Simulation summary

substitutional N at the O site in amorphous InGaZnO₄ quenched at 3 K/ps, O site, original bond lengths Ga–O 1.85 Å, Zn–O 1.97 and 2.14 Å, In–O 2.21 Å by HSE06 (relaxed in HSE06) (remark: a learned potential made the glass; not checked against measurements, and a related check on crystals missed; one site in one model) → transition level below conduction band (0/-1) 1.01 eV, transition level above valence band (0/-1) 1.58 eV